Calculated properties

Zn5S2Te3 (space group I-4m2, tetragonal), (100) surface plane, d_slab = 6.2 Å by HSE12s (remark: doubtful: it includes the strain energy of another functional's geometry) -> surface energy per unit area 0.35 J/m²